Computed values

compound & symmetry & case & functional & remark & result \\
\hline
ZrPtSi(210) surface & Pnma & slab: large & RPBE & - & energy of hydrogen adsorption with the revised Perdew–Burke–Ernzerhof (RPBE) functional -0.35 eV; E$_{ads}$ of CO (RPBE) -1.025 eV; H adsorption energy minus CO adsorption energy (RPBE) 0.68 eV \\
Ba$_2$Zn$_2$P$_3$ & C2/m & F$_\text{i}$ & r²SCAN+rVV10 & - & lattice volume expansion due to a single fluorine interstitial 30.3 Å3; F-induced change in net cell magnetic moment (one atom added) 0.00 μ_B \\
HoPdSn(210) surface & Pnma & - & DFT (r2SCAN) & - & surface energy 1.20 J m-2 \\
PbBi$_2$S$_4$ & Pnma & - & r²SCAN+rVV10 & - & ΔE$_f$ -0.52 eV atom⁻¹ \\
Ag$_8$Hg$_8$MnSb$_7$Se$_{16}$ & P1 & - & r²SCAN+rVV10 & - & V/N 26.9 Å^3/atom \\
ordered AlSb$_{0.5}$As$_{0.5}$ & P$\bar{4}$m2 & - & hybrid DFT (HSE06) & - & calculated direct band gap 1.34 eV \\
Ca$_{27}$(SeO)(O$_2$)$_{26}$ & I4mm & - & DFT (r2SCAN) & - & magnetic moment per atom 0.00 μB per atom \\
Ti$_8$AlC$_4$ & I4/m & - & DFT (r2SCAN) & - & B$_0$ 154 GPa \\
Gd$_2$W$_4$O$_{15}$ & P2$_1$/c & - & r²SCAN+U & the magnetic order is undecided & magnetic moment per atom 0.00 μB per atom \\
Ga4SnC4 & P63mc & - & the study of doping limits (r²SCAN, against HSE06's band edges) & - & n-type doping limit below the conduction band minimum 1.64 eV; VBM-referenced Fermi energy at the hole-doping limit -0.13 eV \\
Zr$_5$Zn$_4$(10$\bar{1}$0) surface & P6$_3$/mcm & - & DFT (r2SCAN) & - & E$_{ad}$ of H using r²SCAN -1.25 eV \\
Ti$_8$C$_7$ & Fm$\bar{3}$m & - & DFT (r2SCAN) & - & B$_0$ 238 GPa \\
half-Heusler YPdBi & F-43m & (100) surface & RPBE & - & energy of hydrogen adsorption with the revised Perdew–Burke–Ernzerhof (RPBE) functional 0.25 eV \\
La$_3$AlSn$_3$ & Cmcm & - & DFT (r2SCAN) & - & V/N 30.4 Å^3/atom \\
Cu$_2$ZnSiSe$_2$S$_2$ & Pc & - & DFT (r2SCAN) & - & B$_0$ 77 GPa \\
Tb$_2$In$_3$Pb$_3$ & P4mm & - & r²SCAN+rVV10 & - & shear modulus G 20 GPa; elastic modulus (E) 53 GPa \\